Simulation summary

crystal & system & method & fraction of the band's vibrational character from the assigned motion [%] \\
\hline
hydroxylated α-cristobalite SiO$_2$(101) (single silanols, 4.9 OH/nm²) & band of the bend of OH bonded to Si (mixed with the Si-O stretch of OH bonded to Si; motion of the slab's own bonds; the 4th highest in wavenumber of 6 such; one mode per cell) at the reacting site before the step Si-O-H* + HfCl4 → Si-O-HfCl3* + HCl (earlier: SiCl4 binds at O-H and loses Cl as HCl, then H2O replaces the grafted group's Cl with OH, releasing HCl (three times)), computational cell 1.6 nm² in area & r2SCAN+rVV10 & 56 \\